Simulation summary

isolated Cu atom on substrate-free 1H-WSe₂ single layer with a through-thickness Se divacancy, one Se atom missing from each face at the same lateral site, adatom at its adsorption site, supercell with 79 sheet atoms | r2SCAN+rVV10 | highest occupied eigenvalue aligned to the electrostatic vacuum potential on the atom's side: -4.50 eV | bottom empty electronic level, measured from the vacuum level on the side where the atom sits: -4.09 eV